Computed values

With GGA-PBE, we obtain for Ba2HfS4 (I4/mmm, tetragonal) (+0.75% (100) biaxial strain) (remark: doubtful) a shortest center-to-vertex distance in the Ba coordination polyhedron of 3.114 Å. Calculations on BaO3Zr (I4/mcm, tetragonal) (uniaxially strained by -1.5% along [001]) with GGA-PBEsol (remark: doubtful) yield a shortest center-to-vertex distance in the Ba coordination polyhedron of 2.884 Å and a longest Ba–neighbour distance in the first coordination sphere of 3.003 Å.